Formula	Symmetry	System	Theory	Remark	Surface formation energy [J/m²]
LaFeSi(100) surface	#129	film 12.1 angstroms in thickness	DFT-PBE	doubtful: it includes the strain energy of another functional's geometry	1.47